DFT-r2SCAN run on PbSe (Fm-3m), cleavage on the (111) plane, cut between atomic planes 1.78 Å apart, with Se outermost on one side and Pb on the other (remark: not checked against measurements; may depend on the slab's thickness) finished: work of cleavage into two relaxed (1×1) surfaces = 1.805 J/m², rigid decohesion energy (sum over both surfaces, no relaxation) = 2.65 J/m², unrelaxed cleavage energy per broken bond = 0.91 eV
HSE06//r2SCAN+rVV10 run on GaN(10-10) passivated by one OH on each outermost Ga and one H on each outermost N, with 6.1 HF per nm² adsorbed, removal of one surface atom as NH3(g), simulation cell with a 0.99 nm² cross-section parallel to the surface (remark: not checked against measurements; a rebuilt layer, which a real surface needn't reach; an upper bound) finished: E_removal (easiest site found, any ligands from the surface) = 1.01 eV
DFT-HSE06 run on o-HfO2 (Pca21), complex of a N-on-O substitution and a Si-on-Hf substitution (N_{O}–Si_{Hf}), charge 0, spin 1/2, on the O site with 3 Hf at a mean 2.10 Å, about C1 symmetry, nucleus: Si with 4 O at 1.69 to 1.97 Å and 1 N at 1.83 Å, part of the defect, 1.83 Å from the atom with the most spin (remark: this charge is never the stable one; the electron may be partly the host's own) finished: N↑ − N↓ in the atom's Voronoi cell = -0.012 electrons, site-projected net spin of s character (PAW sphere) = -0.005 electrons, p-projected spin magnetization within the atom's PAW sphere = -0.008 electrons, d-projected spin magnetization within the atom's PAW sphere = -0.001 electrons
r2SCAN ΔSCF on r2SCAN+rVV10 geometries run on OH-terminated bixbyite In2O3(111) with a bridging OH density of 3.4 nm⁻², surface In atom (bonded to 5 O, and to F of the adsorbate; 1.7 Å below the adsorbate-free surface's top heavy atom) beside reacted HF (split into F (on In) and H (on O)), θ = 0.56 nm⁻² (remark: its lab check passed, but had no case like this; its calibration, in a metal, may not carry over; other products may be lower) finished: binding energy E_b of the indium 3d5/2 level with respect to the vacuum level of the surface without adsorbates (calibrated to one measured line) = 448.69 eV
PBE0-D3(BJ)//ωB97X-D3(BJ) run on the gas-phase dissociation As(NH2)(NHtBu)2 → As(NHtBu)2 + NH2 (remark: not checked against measurements) finished: energy required to break the bond at T = 0 K = 2.85 eV
r2SCAN+rVV10//rev-vdW-DF2 run on the reaction H2* → 2 H* on Al-terminated RuAl(100) precovered with 14.9 Al per nm², 1.07 nm² cell (remark: the same calculation in rev-vdW-DF2 missed its lab check on clean surfaces' barriers; the layer is metastable) finished: activation barrier relative to the adsorbed reactant = 0.48 eV, reverse reaction barrier with respect to separately adsorbed products = 1.00 eV, transition-state energy relative to the gas-phase reactant = 0.42 eV, change in apparent activation energy relative to the clean surface, both measured from the gas phase = -0.38 eV
r2SCAN on HSE06 geometries run on 3C-SiC (F-43m), Si on C's site, 3C polytype, charge +1, spin 1/2, about Cs symmetry, nucleus: C with 4 Si at 1.88 to 1.90 Å, 3.1 Å from the atom with the most spin, mean of 2 alike finished: N↑ − N↓ in the atom's Voronoi cell = 0.049 electrons
DFT-r2SCAN run on N1 Ti1 (Fm-3m), ordered alloy with Nb substituting for 1 of 8 Ti atoms, neutral Ti7NbN8 cell of symmetry Fm-3m finished: average lattice parameter a referred to the host unit cell = 4.257 Å